{"formula": "BaSc4S6 (barium scandium sulfide)", "sg": "Cmcm", "xc": "r2SCAN", "optical absorption per unit volume of a small spherical particle in water between 400 and 700 nm [μm²/μm³]": 5.9, "optical absorption per unit volume of a small spherical particle in water between 700 and 1350 nm [μm²/μm³]": 19}
{"formula": "Ti3VSe8 (titanium vanadium selenide)", "sg": "R-3m", "xc": "HSE06", "theoretical energy band gap [eV]": 0.00}